Within TASK, NaNbO3 (Pm-3m) is found to have a computed band gap of 2.5 eV. When it is measured, the optical gap is 3.29 eV (cubic, powder, polymerised gel synthesis, UV-visible absorption).

Bi substituting for Te in BeTe (P42/mnm) (1 in 16) was studied in r²SCAN, where its lattice constant a equals 6.872 Å, its lattice constant c equals 4.033 Å, its mean distance from the doped site to its 4 nearest neighbours equals 2.505 Å and its change in volume per atom equals 0.201 %.

Within r2SCAN+rVV10, the (11-20) surface plane of MgInVCl6 (P312) (12.6 Å thin film) is found to have a computed band gap of 0.4 eV.

Within HSE, Ca3Ag2F8 (P2/m) is found to have a shortest distance between two atoms of 2.233 Å.

A neutral Ne interstitial in RbGaSbH (P3m1) (36-atom cell, from the pure elements) was studied in MS0 (remark: doubtful: it includes the strain energy of another functional's geometry), where its formation energy equals 0.6 eV.

The (010) surface plane of RbBa2TaO5 (Immm) (12.9 Å thin film) was studied in GGA-PBEsol, where its computed smallest direct gap equals 2.033 eV.

Within HSE, Ir3SeSTe4 (Cm) is found to have a density of states within about 0.4 eV of the Fermi level of 0.146 states/eV per atom.

The (001) surface of NdScGe (I4/mmm) (7.9 Å film) was studied in WC (remark: doubtful: it includes the strain energy of another functional's geometry), where its surface energy equals 0.8 J/m².

Within HSE, tantalum-site vanadium (next to 8 Mo and 6 Ta) in Ta3Mo5 (I4mm) (site fraction 1/12) is found to have a substitution energy of 0.3 eV.

Within LDA, a neutral oxygen monovacancy in Ba4PtO6 (R-3c) (44 atoms per supercell) is found to have a computed widest gap near the Fermi level of 1.697 eV and a computed gap between filled and empty levels of 1.697 eV.

A neutral oxygen monovacancy (next to 4 Bi) in BaBi4O6Cl2 (I4/mmm) (26-atom supercell, referenced to the pure elements) was studied in rVV10, where its formation energy equals 3.9 eV.

Within GGA-PBEsol, Fe2Pd6Cu (Fmmm) is found to have a lowest optical phonon at the zone centre (negative if imaginary) of 104.5 cm⁻¹.

W4Ni9 (R-3m) was studied in PET-OMat-S (machine-learned potential), where its bulk modulus equals 249 GPa.

Within GGA-PBEsol, a neutral carbon monovacancy (site 1 of 2) in Ti2CN (P-1) (24 atoms per supercell) is found to have a density of states within about 0.4 eV of the Fermi level of 0.342 states/eV per atom.

Within r2SCAN+D3(BJ), Sc5N4 (R-3m) is found to have a density of states within about 0.4 eV of the Fermi level of 0.331 states/eV per atom.

A neutral ruthenium monovacancy (site 1 of 2) in Ti6Ru7Al16 (Fm-3m) (29 atoms per supercell) was studied in HSE, where its density of states within about 0.4 eV of the Fermi level equals 0.597 states/eV per atom.